## TaSi2 (P6_222), C40 phase, pure shear stress on the (0001) plane in the [01-10] direction
r²SCAN results
distance between the Si-Si neighbours that the load stretches most (at 17.5% shear strain): 2.703 Å
distance between the Si-Si neighbours that the load stretches most (at 18.8% shear strain): 2.731 Å
distance between the Si-Si neighbours that the load stretches most (at 19.2% shear strain): 2.751 Å
distance between the Si-Si neighbours that the load stretches most (at 20.1% shear strain): 2.783 Å
distance between the Si-Si neighbours that the load stretches most (at 21% shear strain): 2.825 Å